First-principles data

Within PBEsol, a coherent epitaxial Nb film on Rh(111) (remark: the same calculation in r2SCAN+rVV10 missed its lab check on wetting) is found to have an energy per atom to add monolayer 1 from the unstrained bulk metal (negative if it wets) of 0.07 eV, an energy per atom to add monolayer 2 from the unstrained bulk metal of 0.25 eV, an energy per atom to add monolayer 3 from the unstrained bulk metal of 0.46 eV, a change in surface energy from the first monolayer, against the bulk metal of 0.19 J/m² and an energy per atom to bury the first monolayer under the substrate's top layer of -0.80 eV. Within r2SCAN+rVV10, one Ca atom on suspended single-layer 1H-MoS2 with two adjacent S2 double vacancies, each an empty column (remark: this method missed its lab check; a lower state that displaces an atom of the sheet isn't counted) is found to have a binding energy (at its deepest site, against the free atom, positive if bound) of 4.52 eV, an energy relative to bulk Ca (at its deepest site) of -2.28 eV and an energy relative to an adatom on the pristine sheet (at its deepest site) of -2.75 eV. gadolinium and cerium co-doped monoclinic HfO2 (P21/c) on 6.25% and 3.12% of cation sites respectively, with 1.56% of O sites vacant for charge compensation (cell and ions relaxed to zero stress, single Hf29Gd2CeO63 SQS cell) was studied in LDA (remark: not checked against measurements), where its mean optical permittivity equals 5.04. Within transition-state theory on optB88-vdW//r2SCAN+rVV10, the reaction N-H* + MoCl5 → N-MoCl4* + HCl on a-Si3N4 with 4.3 F/nm² and 4.3 NH/nm² (A = 1.16 nm², P = 10 Pa) (remark: not checked against measurements; its edge-sharing tetrahedra may be unusually reactive; one patch of a glass that a learned potential made; the slab has a lower form) is found to have a Arrhenius activation energy of desorption of the gaseous product (250 °C) of 0.38 eV and a log10 of the rate constant of desorption of the gaseous product in s⁻¹ (250 °C) of 11.2. Within PBE0-D3(BJ)//ωB97X-D3(BJ), the gas-phase dissociative ionization e⁻ + MoCl5(NHMe) → MoCl5 + NHMe⁺ (rearranged) + 2 e⁻ (remark: not checked against measurements) is found to have a thermochemical threshold energy at 0 K of 7.50 eV. Within r2SCAN, a Ga atom (bonded to 4 O at 1.80 to 1.93 Å) in amorphous In-Ga oxide (In:Ga = 1:1) (defect-free, quenched sample 2) (remark: such values missed their lab check; a learned potential made the glass; the sign means little, as η is near 1) is found to have a quadrupole coupling C_Q of ⁷¹Ga of -21.9 MHz and a field-gradient asymmetry η of 0.99. tetragonal (P42/nmc) HfO2 with Y on 6.25% of the cation sites and compensating vacancies on 1.56% of the O sites (clamped to the polar phase's (001) plane at 0% biaxial strain, in its own lowest orientation, one quasi-random Hf30Y2O63 cell) was studied in r2SCAN+rVV10 (remark: the tetragonal cell is distorted, and is tetragonal only on average), where its mean Born effective charge of Y equals 3.96 e, its mean Born effective charge of Hf equals 5.19 e and its mean Born effective charge of O equals -2.60 e. The reaction Mo(cht)(CO)3 → Mo(cht)(CO)2* + CO* (Mo(cht)(CO)3 = tricarbonyl(cycloheptatriene)molybdenum) on clean Ru(0001) (1.01 nm² supercell) was studied in rev-vdW-DF2//r2SCAN+rVV10 (remark: r2SCAN+rVV10 missed its lab check on barriers; a higher saddle may lie on the way; a lower path may exist; the adsorbed molecule has a nearly broken bond), where its activation barrier (from the adsorbed state) equals 0.61 eV. Within HSE06-D3(BJ)//r2SCAN+rVV10, the reaction Ge (adatom) + Al (top layer) → Ge (top layer) + Al (adatom) (an adatom's exchange into the top layer) on clean AlN(10-10) (1.23 nm² cell) (remark: not checked against measurements) is found to have an activation barrier of 2.51 eV and a reverse barrier of 1.28 eV. Within r2SCAN+rVV10//rev-vdW-DF2, the reaction Rh(chd)* → Rh* + chd* on Rh(211) (chd: 1,3-cyclohexadiene) (remark: this method puts whole depositions too far uphill; the slab's lower magnetic state isn't used) is found to have a reaction energy (each species adsorbed separately) of -0.05 eV. Within r2SCAN+rVV10, scandium-doped ZrO2, antipolar orthorhombic phase (Pbca), 6.25% of cation sites doped, 1.56% of oxygen sites vacant as compensation (Zr30Sc2O63 SQS supercell, one configuration, matched to the polar phase's (111) plane at 0% biaxial strain, own lowest-energy orientation) (remark: not checked against measurements) is found to have a shortest edge of the pseudocubic cell of 5.036 Å, a middle edge of the pseudocubic cell of 5.104 Å and a longest edge of the pseudocubic cell of 5.251 Å. Within HSE06 on r2SCAN geometries, a hydroxyl's H at interstitial H (charge -1; with two electrons trapped on metals) in amorphous In-Ga-Zn oxide (In:Ga:Zn = 5:1:6) (remark: such values missed their lab check, which had only other elements; a learned potential made the glass; most sites may ionize in a larger cell; some sites aren't minima in HSE06; most sites include a lasting rearrangement of the glass; most sites are probably less stable than at charge +1) is found to have a size of the quadrupole coupling C_Q of ²H (mean over 16 sites) of 0.242 MHz, a size of the quadrupole coupling C_Q of ²H (lowest of 16 sites) of 0.153 MHz, a size of the quadrupole coupling C_Q of ²H (highest of 16 sites) of 0.293 MHz, a scatter (1σ) of the size of the quadrupole coupling C_Q of ²H (over 16 sites) of 0.043 MHz, a size of the quadrupole coupling C_Q of ²H (mean over the 4 sites where its O is bonded to 2 In and 1 Zn) of 0.250 MHz and a size of the quadrupole coupling C_Q of ²H (mean over the 5 sites where its O is bonded to 1 In and 1 Zn) of 0.237 MHz. SiCl3CH3(ads) → CH3(ads) + SiCl3(ads) on Ir(111) was studied in rev-vdW-DF2 (remark: not checked against measurements), where its reaction energy (each species adsorbed separately) equals -1.08 eV. Within optB86b-vdW on r2SCAN geometries, Ru migration by the vacancy mechanism in V2AlC [P63/mmc] (on Al's site, paired with a vacancy of Al) (remark: the same calculation in r2SCAN missed its lab check; diffusion in real samples may be far faster) is found to have an activation energy of diffusion with equilibrium vacancies (against bulk Al) of 3.95 eV. Within transition-state theory on rev-vdW-DF2//r2SCAN+rVV10, 1-hexene adsorbed on non-crystalline Al2O3 with 7.2 surface OH groups per square nanometer (A = 1.11 nm², P = 10 Pa) (remark: not checked against measurements; one patch of a glass that a learned potential made; the slab has a lower form) is found to have a log10 of the equilibrium fractional coverage by the intact molecule, ignoring reactions (250 °C) of -6.9. Within PBEsol, an O_{i} center in gallium(III) nitride (electrically neutral) is found to have a distance from O to N (the nearest N) of 1.45 Å, a distance from O to Ga (the nearest Ga) of 1.81 Å, a distance from O to Ga (the 2nd nearest Ga) of 1.97 Å and a distance from O to N (the 2nd nearest N) of 2.42 Å.